* Ta4Pd (space group I4/m), at 7.5 GPa: r2SCAN a-axis length 7.096 angstrom, lattice parameter c 3.346 angstrom, D_calc 16.37 g/cm3, avg. NN distance r_NN 2.786 angstrom, distance from tantalum to the closest atom in its first coordination shell 2.780 angstrom, maximum first-shell Ta–neighbour separation r_max 3.346 angstrom
* C6H8B2Te4 (space group P-1), at 0.5 GPa: DSH calculated min. direct gap 2.896 eV
* alpha-B2O3, -3% uniaxial strain along [0001]: PBEsol CBM effective mass 1.66 m_0
* CoPtPd2 (space group Pmm2): HSEsol calculated VBM–CBM gap 0.0 eV
* C3H12AlN (space group R3m), at 2 GPa: HISS calculated VBM–CBM gap 7.4 eV
* MgCd4Zn2Te7 (space group Imm2): PET-MAD-S 1.6 (machine-learned potential) (remark: without LO-TO splitting) highest optical phonon frequency at Γ 284 1/cm
* Sc5Co4Ga (space group P4/mmm), +2.4% uniaxial strain along [100], other dimensions held: SevenNet-l3i5 (machine-learned potential) strain energy per atom 4.433 meV per atom, uniaxial stress σ (positive in tension) 3.614 GPa
* Ge3S2Te4 (space group P3m1), at 2 GPa: PBEsol density of states N(E) averaged over approximately E_F ± 0.2 eV 0.631 states/eV per atom
* KZnSbBr2Cl4 (space group C2): LDA (remark: doubtful) hole conductivity effective mass (directional harmonic mean) 3.402 m_0
* Ca2Ag4Zn3Ga (space group P-4m2): MACE-MPA-0 (machine-learned potential) wavenumber of the lowest-lying optical phonon at the Brillouin zone centre (negative if imaginary) 40.79 1/cm
* CrCo (space group P4/mmm): r2SCAN a-axis length 2.448 angstrom, lattice parameter c 3.506 angstrom, D_calc 8.769 g/cm3, avg. NN distance r_NN 2.448 angstrom, smallest separation between any cobalt atom and another atom 2.448 angstrom
* Sc4PAsBi2 (space group P2/m): WC density of states N(E) averaged over approximately E_F ± 0.2 eV 0.278 states/eV per atom
* PtNi4 (space group I4/m): PBEsol+SOC net magnetic moment μ 0.5 Bohr magnetons per atom
* Ag3AsS4 (space group Pmn21), +2% biaxial strain in the (100) plane: TASK CBM effective mass 0.27 m_0
* Ca2IrO4 (space group I4/mmm): r2SCAN calculated VBM–CBM gap 0.0 eV
* BaPtAs2 (space group Cmcm): PET-OMat-S (machine-learned potential) volume per atom 24 Å3/atom